{"formula": "bare monoclinic HfO₂(1̄11)", "case": "reaction H2O → OH* + H* (dissociative adsorption), 1.31 nm² supercell", "xc": "r2SCAN+rVV10", "d(H–O) of the new bond in the product [Å]": 0.98, "d(O–Hf) of the new bond in the product [Å]": 2.00}